amorphous SrTiO3, reaction Ti-O + NH3 → Ti-NH2 + H-O of one molecule with one Ti-O bond, at one 1.78 Å bond picked as typical, with the attacked Ti bonded to 4 O, and the leaving O to 1 Ti and 3 Sr at angles of 99°, 108° and 133° to the bond; r2SCAN+rVV10 (remark: this method missed its lab check on reaction energies; a learned potential made the glass; other bonds change too; the search is unsure in glasses with a metal; the attacked bond doesn't fully break); ΔE<sub>rxn</sub> (vs. free molecule + empty glass, negative = favourable): 1.43 eV
monoclinic zirconium dioxide, Nb atom occupying a Zr lattice site complexed with an O monovacancy, charge 0, spin 1/2, on the O site with 4 Zr at a mean 2.21 Å, about C1 symmetry, nucleus: Zr with 6 O at 2.07 to 2.22 Å, 3.39 Å from the atom with the most spin; HSE06 (remark: hardly checked against measurements for such a metal; the isotropic part lacks core polarization); ⁹¹Zr anisotropic hyperfine coupling constant b (A∥ = a + 2b): 1.72 MHz
4H-silicon carbide, P atom occupying a C lattice site complexed with a Si-on-C antisite, 4H polytype, charge +1, on the C site with 4 Si at 1.88 to 1.90 Å and the C site with 4 Si at 1.89 Å, atom: Si with 4 Si at 2.14 to 2.15 Å, part of the defect; HSE06 ΔSCF on r2SCAN geometries (remark: such values missed their lab check; the frozen core may make Si's shifts 10 to 20% too large); Si 2p core-level shift with respect to the site-averaged pristine bulk value: -2.61 eV
amorphous Si<sub>40</sub>C<sub>44</sub>H<sub>60</sub> (SiC:H, [H] = 42 at.%), reaction Si-CH3 + HBr → Si-Br + CH4 of one molecule with one Si-CH3 bond, at one 1.87 Å bond picked for a low transition state, with the attacked Si bonded to 1 H and 3 C, and the leaving C to 3 H and 1 Si at angles of 107°, 112° and 114° to the bond, in the product; r2SCAN+rVV10 (remark: the glass is a bond-switching model); q<sub>Bader</sub>(attacked Si): 2.64 e; Bader charge of the molecule-derived Br: -0.71 e
amorphous gallium zinc oxide with an atomic Ga:Zn ratio of 1:1, H atom (neighbours Ga at 1.53 Å (which has 3 O); nearest O at 2.16 and 2.76 Å) at an O vacancy with one H 3.9 Å away (charge -1; as H on metal; the missing O was bonded to 3 Ga; the metals nearest to the vacant site are Ga at 1.3 Å, Ga at 1.5 Å, Zn at 1.8 Å, Zn at 3.2 Å and Zn at 3.3 Å); r²SCAN (remark: such values missed their lab check, which had only other elements; a learned potential made the glass; metals trap two of the electrons); nuclear quadrupole coupling constant C_Q of ²H: 0.079 MHz; η (EFG): 0.03
unsaturated As bond with As, Ga and In back-bonds, one each, near the interface of Al<sub>2</sub>O<sub>3</sub> on As-terminated In<sub>0.5</sub>Ga<sub>0.5</sub>As(001), 1.4 Å into the In0.5Ga0.5As from interface 2, the lower As-terminated (001) face of In0.5Ga0.5As against Al2O3, total charge 0, reaction: among the atoms of As-Cl + H2O, a step that breaks As-Cl, Al-O, Al-O and O-H and forms As-O, O-H, O-Al, Al-Cl and Al-O; r²SCAN (remark: one path at one site in one model; an end point may not be fully relaxed; the path dips below its start; not checked against measurements); reactant-state energy measured from the neutral passivated site and a gas-phase H<sub>2</sub>O molecule at infinite separation: -0.69 eV
clean Pt(111) surface, Cl atom (bonded to 3 Pt of the surface; one of 2 alike) of reacted Cl2 (split into 2 × Cl (on Pt)), adsorbate coverage of 0.94 per nm²; r2SCAN on r2SCAN+rVV10 geometries (remark: other products may be lower); ground-state partial charge on Cl from Bader analysis: -0.30 e; Cl Bader charge (core-hole state, incl. hole charge): 0.03 e; adsorbate's uptake of Bader electrons in response to core ionisation (overstates the charge transfer): 0.68
bare (100)-oriented germanium surface with asymmetric dimers in a primitive (2×2) pattern, C atom (bonded to O and Co; one of 5 alike) of intact adsorbed dicobalt hexacarbonyl tert-butylacetylene, adsorbate coverage of 0.78 per nm²; HSE06 ΔSCF on r2SCAN+rVV10 geometries (remark: its lab check passed, but had no case like this; partly dissociated, with a bond stretched by over 18%; less sure, as electrons probably drifted into a level that the hole pulls down); C 1s core ionization energy (relative to the vacuum level of the surface with no adsorbate, calibrated using one experimental peak): 292.46 eV
HfO2 (Pca21), Sc on Hf's site next to interstitial H, charge -1, spin 1/2, about C1 symmetry, nucleus: Hf with 7 O at 2.05 to 2.30 Å and 1 H at 2.32 Å, 2.32 Å from the atom with the most spin; DD-PBE0 on HSE06 geometries (remark: hardly checked against measurements for such a metal; this charge is never the stable one; the electron may be partly the host's own; the orbital term is left out, and may be large; the isotropic part lacks core polarization); ¹⁷⁷Hf isotropic hyperfine parameter a<sub>iso</sub>: -8.94 MHz; dipolar ¹⁷⁷Hf hyperfine coupling constant T (A∥ = a<sub>iso</sub> + 2T): 3.11 MHz
amorphous indium gallium oxide with an atomic In:Ga ratio of 2:1, O atom (bonded to 4 In; 3.98 Å from the defect) at an O vacancy holding one H (charge +1; as H on metal; the missing O was bonded to 3 In and 1 Ga; nearest metals In at 2.2 Å, In at 2.2 Å, In at 2.2 Å, Ga at 2.3 Å and Ga at 4.0 Å); r²SCAN (remark: not checked against measurements; a learned potential made the glass; without the cell's charged background, about 0.2 eV higher per unit of positive charge; with the core hole its sign may differ); O 1s binding energy shift in the initial-state approximation, relative to the O mean in the pristine film: 0.02 eV; initial-state O 1s core-level shift (CLS) from the same atom's binding energy in the pristine structure: 0.10 eV
cyclo[C(CH<sub>2</sub>CH<sub>3</sub>)CH<sub>2</sub>CH<sub>2</sub>CH<sub>2</sub>CH](a) → cyclo[C(CH<sub>2</sub>CH<sub>3</sub>)CH<sub>2</sub>CH<sub>2</sub>CHCH](a) + H(a) step on a NiAl(100) slab with Al termination; optB88-vdW//rev-vdW-DF2 (remark: not checked against measurements); reaction energy at infinite separation of the adsorbed species: -0.41 eV
reaction Ti(CH2)(CH3)Cp2* → Ti(CH3)Cp2* + CH2* on Si/Ti-terminated C54-TiSi2(131) (axes a < b < c); rev-vdW-DF2 (remark: this method puts whole depositions too far uphill; an adsorbate's ring lies on the surface, and has nearly left its metal); reaction energy at infinite separation of the adsorbed species: -1.09 eV
α-aluminum oxide, Hf atom occupying an Al lattice site complexed with a native O interstitial, charge +2, spin 1/2, about C1 symmetry, nucleus: Al with 6 O at 1.75 to 1.93 Å, 1.78 Å from the atom with the most spin; PBEsol on HSE06 geometries (remark: the isotropic part lacks core polarization); isotropic ²⁷Al HFCC: -17.1 MHz; ²⁷Al anisotropic hyperfine constant b (A∥ = a + 2b): 0.71 MHz
HZO (Pc, no. 7), Y atom occupying a Zr lattice site, polar orthorhombic phase, Hf and Zr in alternate (001) planes, charge +1, spin 1, about C1 symmetry, nucleus: Zr with 7 O at 2.08 to 2.19 Å, 2.13 Å from the atom with the most spin; r2SCAN on HSE06 geometries (remark: a lower, rearranged state exists); e²qQ/h (⁹¹Zr): 9.88 MHz; integrated spin magnetization in the atom's Voronoi volume: -0.022 electrons
clean AlN(10-10), etch step *AlCl + Cl2(g) → *AlCl-Cl + Cl (on 1 Al), where Cl is shared with Al (Cl2 splitting its Cl-Cl bond; once the site has reacted with 1 Cl2), 0.93 nm² slab model; r2SCAN+rVV10 (remark: the saddle covers only a later part of the step); Al-Cl distance at the transition state (a bond that the reaction forms): 2.87 Å; scissile Cl–Cl bond length in the transition-state geometry: 4.16 Å
tantalum hemicarbide (P-3m1, no. 164), Cr interstitial migration; optB86b-vdW on r2SCAN geometries (remark: not checked against measurements); activation energy for migration within the (001) plane: 2.89 eV; upper bound on the migration barrier for three-dimensional diffusion: 4.06 eV; formation energy of the highest transition state for Cr migration, referenced to bulk Cr: 7.72 eV
gas-phase ion-pair formation e⁻ + SbCl2(OSiMe3) → SbCl(OSiMe3)⁺ + Cl⁻ + e⁻; B2GP-PLYP-D3(BJ)//ωB97X-D3(BJ) (remark: not checked against measurements); thermochemical threshold at 0 K: 7.36 eV
Ru2Al3 (I4/mmm), free-standing 2.86 nm thick (001) film, 20 atomic layers, both faces Al-terminated and cut 1.26 Å above the next Ru layer, 300 K, current along [110]; PBEsol on rescaled r2SCAN geometries (remark: not checked against measurements); ballistic electrical conductance per unit width with a rigid -0.2 eV shift of the Fermi level: 22.3 G₀/nm; ballistic electrical conductance per unit width with a rigid -0.1 eV shift of the Fermi level: 20.1 G₀/nm; ballistic electrical conductance per unit width with a rigid +0.1 eV shift of the Fermi level: 17.1 G₀/nm; ballistic electrical conductance per unit width with a rigid +0.2 eV shift of the Fermi level: 15.8 G₀/nm
quartz (silica) (P3<sub>2</sub>21, no. 154), Ge atom occupying a Si lattice site complexed with a Sn atom occupying a Si lattice site, μ<sub>tot</sub>(q = -1) = 1 μB, μ<sub>tot</sub>(q = -2) = 0 μB; HSE06 (remark: the same atoms are lower as another defect; such energies were too low in their lab check); vertical optical ionization energy, electron to the conduction band, initial charge state -2: 2.86 eV; vertical optical emission energy, defect to valence band, charge -2 before capture: 4.96 eV
second intermediate in the aqueous cleavage of the Si-O bond of SiF2-O in the ring SiF2O(SiH2O) (a cluster model of strained SiO2) by H3PO4, 3 further explicit waters, etchant at 1 mol/L, associative path; at this point: adduct; ωB97M-V/SMD//B3LYP-D4; Si–O(leaving group) Wiberg bond index: 0.67; partial charge on the central Si from IAO population analysis: 1.97 e; q<sub>IAO</sub>(leaving O): -1.04 e
H⁺ release from [In(C<sub>2</sub>H<sub>3</sub>N<sub>3</sub>)<sub>2</sub>(H<sub>2</sub>O)<sub>4</sub>]³⁺ to form [In(C<sub>2</sub>H<sub>3</sub>N<sub>3</sub>)<sub>2</sub>(OH)(H<sub>2</sub>O)<sub>3</sub>]²⁺ in aqueous solution, ligand, in any protonation state: 1,2,4-triazole; ωB97M-V/SMD//B3LYP-D4 with no outer waters and a literature proton hydration energy (remark: this method missed its lab check; the method's mean absolute error on like measurements is 4.1 log units); pKa value at 25 °C: -1.0; standard Gibbs free energy of reaction at 25 °C: -5.8 kJ mol⁻¹
aq. reaction yielding Si(NH<sub>2</sub>)<sub>4</sub> + SiF<sub>3</sub>(OP(O)(OH)<sub>2</sub>) from Si(NH<sub>2</sub>)<sub>3</sub>(NHSiF<sub>3</sub>) + H<sub>3</sub>PO<sub>4</sub>, undissociated species, c = 1 mol/L, pure H2O as implicit solvent only; LC-ωPBE-D3(BJ)/SMD//B3LYP-D4 (remark: checked against only a few measurements); reaction free energy at 25 °C: 9.0 kJ mol⁻¹
the reaction Ir(acac)(CO)2* → Ir(acac)(CO)* + CO* on Ir(211) precovered with 7.7 CO per nm², 1.82 nm² cell, acac: acetylacetonate; RPBE//rev-vdW-DF2 (remark: an adsorbed state may be short-lived; it may split as it lands; the reactant is unbound in this method, so this means little); activation energy from the adsorbed reactant: 0.16 eV
near-interface V_O–F defect in the m-HfO<sub>2</sub>(001)/a-SiO<sub>2</sub> stack, a-SiO<sub>2</sub> side of interface 1, d = 6.2 Å; HISS (remark: one site in one model; includes a wider rearrangement of the stack; not checked against measurements); passivation reaction energy (negative if exothermic) exchanging atoms with F2 molecules (Fermi level at mid-gap of monoclinic HfO2): -2.64 eV; passivation reaction energy (negative if exothermic) from HF, releasing 1/2 H2 (Fermi level at mid-gap of monoclinic HfO2): 0.40 eV
wurtzite gallium nitride, S atom occupying a N lattice site complexed with a Ga monovacancy, charge -1, spin 1/2, about C1 symmetry, nucleus: Ga with 4 N at 1.94 to 1.95 Å, 4.73 Å from the atom with the most spin; PBEsol on HSE06 geometries (remark: the isotropic part lacks core polarization); ⁶⁹Ga isotropic hyperfine coupling: 5.58 MHz; Ga-69 dipolar hyperfine constant A<sub>dip</sub> (A∥ = A<sub>iso</sub> + 2A_dip): 1.84 MHz
gaseous GaMe(OSiH3), name: methyl(siloxo)gallium; binary-encounter-Bethe (BEB) theory on G0W0 levels//ωB97X-D3(BJ) (remark: not checked against measurements); energy of the electron-impact ionisation cross-section maximum: 74 eV
B substituting for Si close to the interface of SiO<sub>2</sub> with the polar 4H-SiC surfaces, 1.5 Å into the amorphous SiO2 from interface 2, the C face, (000-1), of 4H-SiC against SiO2, at a site bonded to 1 C + 3 O; r²SCAN (remark: one site in one model; the same calculation in HSE06 missed its lab check); effective U for charge state 0: 0.97 eV
cubic Y2O3 (Ia-3), F on O's site next to N on O's site, charge +1, spin 1/2, about C1 symmetry, nucleus: O with 4 Y at 2.26 to 2.35 Å, 3.02 Å from the atom with the most spin; r2SCAN on HSE06 geometries; nuclear quadrupole coupling constant of ¹⁷O: 0.81 MHz; integrated spin magnetization in the atom's Voronoi volume: 0.038 electrons
interstitial Rh in phosphosilicate glass, one P to every eight Si, most stable site in each amorphous cell, cell-averaged; r2SCAN+rVV10 on r2SCAN geometries (remark: not checked against measurements; the glass is a bond-switching model; inside a band); (+3/+2) triple donor level above the valence band: -1.03 eV
added Sc atom in organosilicate glass (SiCOH), methyl-to-silicon ratio 2:3, charge q = +1, average of all cells; HSE06 on r2SCAN geometries (remark: not checked against measurements; the glass is a bond-switching model; charge or spin leaves the guest in some cells; an electronic state is unsure; a saddle is unconfirmed; a lower path may be missing); migration barrier over 10 Å from the lowest-energy site: 4.17 eV
pristine TiN(100), N atom (in C4H12HfN2; bonded to 2 C and Hf, and to Ti of the surface) of the adsorbed product of the step Hf(NMe2)3* → Hf(NMe2)2* + NMe2* (earlier: Hf(NMe2)4 dissociates at its bond to NMe2), adsorbate coverage of 0.86 per nm²; PBEsol ΔSCF on r2SCAN+rVV10 geometries (remark: its lab check passed, but had no case like this; the program warned about the relaxation's electronic state; the product may have lower forms); N 1s core-level binding energy (CLBE, Fermi-level reference, aligned to one measured peak): 399.00 eV; N 1s core-level shift with respect to the substrate line: 1.57 eV
Mg-doped polar orthorhombic Hf<sub>0.25</sub>Zr<sub>0.75</sub>O<sub>2</sub> (Pca2₁) with Mg on 3.12% of cation sites and charge-compensating vacancies on 1.56% of O sites, zero stress, single Zr<sub>24</sub>Hf<sub>7</sub>MgO<sub>63</sub> SQS, single domain, axis 1 ∥ long axis, axis 3 ∥ P (fluorite reference); r2SCAN+rVV10 (remark: not checked against measurements); e<sub>33</sub>: -1.42 C/m2; e<sub>31</sub>: -1.47 C/m2; e<sub>32</sub>: -1.73 C/m2; e<sub>15</sub>: -0.23 C/m2; e<sub>24</sub>: 0.69 C/m2